DFT results

Mg₄Zn₄As₂Te₃Se₂ in R3m, no. 160 by r2SCAN+rVV10 → calculated electronic band gap 1.38 eV
ordered W₀.₅Mo₀.₅O₃ in P2₁, no. 4 by HSE06 → calculated electronic band gap 2.69 eV